Calculated properties

According to TASK, Al_Zr defect near the interface between amorphous ZrO2 and the amorphous Al2O3 beneath it (distance to interface 1 = 4.7 Å, in a-ZrO2, O coordination number 6) (remark: one site in one model; the glass itself may hold the carrier; involves a charge at which the stack's own anions bond to each other; not converged with the cell's size; the same calculation in HSE06 missed its lab check) has a (+1/-1) charge transition level above the VBM of amorphous ZrO2 of 0.26 eV.
According to HISS, O vacancy with added N near the amorphous ZrO2/amorphous SiO2 interface (1.2 Å into the a-ZrO2 from interface 1) (remark: one site in one model; a metastable level in HSE06; the defect moves or rebonds away from this site; includes a wider rearrangement of the stack; the same calculation in HSE06 missed its lab check) has a (+2/+1) charge transition level above the VBM of amorphous ZrO2 of 3.00 eV and a (+1/0) charge transition level above the VBM of amorphous ZrO2 of 2.62 eV.